Calculated properties

compound; space group; method; result
cubic ErTl; #221; DFT (r2SCAN); total DOS at the Fermi energy calculated with SOC 0.73 per eV per atom
monoclinic Pd2Pt6Rh; #12; DFT (r2SCAN); total DOS at the Fermi energy calculated with SOC 1.15 per eV per atom
MgWNi14; P4/mmm; DFT (r2SCAN); "total DOS at the Fermi energy calculated with SOC 0.92 per eV per atom; binding energy per atom relative to free atoms (SOC included) 4.59 eV/atom"
orthorhombic Hf6MgRh5; #71; DFT (r2SCAN); "total DOS at the Fermi energy calculated with SOC 0.58 per eV per atom; binding energy per atom relative to free atoms (SOC included) 6.04 eV/atom"
trigonal As4Hf3Ti; #156; DFT (r2SCAN); total DOS at the Fermi energy calculated with SOC 0.33 per eV per atom
monoclinic Ca4IrSn; #15; DFT (r2SCAN); total DOS at the Fermi energy calculated with SOC 0.58 per eV per atom
TaNbWMn; F-43m; DFT (r2SCAN); "total DOS at the Fermi energy calculated with SOC 0.46 per eV per atom; binding energy per atom relative to free atoms (SOC included) 6.15 eV/atom"
tetragonal GeIr2LaSn; #129; DFT (r2SCAN); total DOS at the Fermi energy calculated with SOC 0.61 per eV per atom
tetragonal CoSnTi4; #124; DFT (r2SCAN); total DOS at the Fermi energy calculated with SOC 1.01 per eV per atom
orthorhombic BiInSn3; #62; r2SCAN+rVV10; total DOS at the Fermi energy calculated with SOC 0.49 per eV per atom
tetragonal Ir9NiW2; #123; DFT (r2SCAN); "total DOS at the Fermi energy calculated with SOC 0.56 per eV per atom; binding energy per atom relative to free atoms (SOC included) 6.67 eV/atom"
monoclinic CuPtZn4; #12; DFT (r2SCAN); "total DOS at the Fermi energy calculated with SOC 0.28 per eV per atom; binding energy per atom relative to free atoms (SOC included) 2.75 eV/atom"
tetragonal AgAuIrLa2; #129; DFT (r2SCAN); total DOS at the Fermi energy calculated with SOC 0.56 per eV per atom
orthorhombic AsSn3Ta12; #47; DFT (r2SCAN); total DOS at the Fermi energy calculated with SOC 1.02 per eV per atom
orthorhombic Au2Pd3Sb; #65; DFT (r2SCAN); total DOS at the Fermi energy calculated with SOC 0.51 per eV per atom
Au5Sb; P-62m; DFT (r2SCAN); total DOS at the Fermi energy calculated with SOC 0.29 per eV per atom
orthorhombic IrK2S2; #71; DFT (r2SCAN); "total DOS at the Fermi energy calculated with SOC 0.53 per eV per atom; binding energy per atom relative to free atoms (SOC included) 3.70 eV/atom"
CaIrGe; Pnma; DFT (r2SCAN); total DOS at the Fermi energy calculated with SOC 0.47 per eV per atom
monoclinic La4PPtS2; #10; r2SCAN+rVV10; "total DOS at the Fermi energy calculated with SOC 0.62 per eV per atom; binding energy per atom relative to free atoms (SOC included) 5.92 eV/atom"
cubic FeHfIrSc; #216; DFT (r2SCAN); "total DOS at the Fermi energy calculated with SOC 0.30 per eV per atom; binding energy per atom relative to free atoms (SOC included) 5.88 eV/atom"
tetragonal CaIr2P; #141; DFT (r2SCAN); "total DOS at the Fermi energy calculated with SOC 0.23 per eV per atom; binding energy per atom relative to free atoms (SOC included) 5.41 eV/atom"
La7Ir3; P63mc; DFT (r2SCAN); "total DOS at the Fermi energy calculated with SOC 1.00 per eV per atom; binding energy per atom relative to free atoms (SOC included) 5.23 eV/atom"
hexagonal Ag2Th; #191; DFT (r2SCAN); total DOS at the Fermi energy calculated with SOC 0.46 per eV per atom
tetragonal Ca2Ga4Ir3Ru; #115; DFT (r2SCAN); total DOS at the Fermi energy calculated with SOC 0.47 per eV per atom
Sc2MgAu4In; R-3m; DFT (r2SCAN); total DOS at the Fermi energy calculated with SOC 0.40 per eV per atom
monoclinic Au2CY6; #14; DFT (r2SCAN); total DOS at the Fermi energy calculated with SOC 1.07 per eV per atom
tetragonal Ir4Ti4Zr5; #87; DFT (r2SCAN); "total DOS at the Fermi energy calculated with SOC 0.71 per eV per atom; binding energy per atom relative to free atoms (SOC included) 6.25 eV/atom"
orthorhombic CoGa6Ir5; #65; DFT (r2SCAN); total DOS at the Fermi energy calculated with SOC 0.25 per eV per atom
tetragonal CLa2MgSn; #123; DFT (r2SCAN); total DOS at the Fermi energy calculated with SOC 0.15 per eV per atom
SrScSb; I4/mmm; r2SCAN+rVV10; total DOS at the Fermi energy calculated with SOC 0.65 per eV per atom
hexagonal FeS8Ta4; #194; DFT (r2SCAN); "total DOS at the Fermi energy calculated with SOC 0.37 per eV per atom; binding energy per atom relative to free atoms (SOC included) 5.64 eV/atom"
orthorhombic Ir5RuW2; #38; DFT (r2SCAN); "total DOS at the Fermi energy calculated with SOC 0.44 per eV per atom; binding energy per atom relative to free atoms (SOC included) 7.02 eV/atom"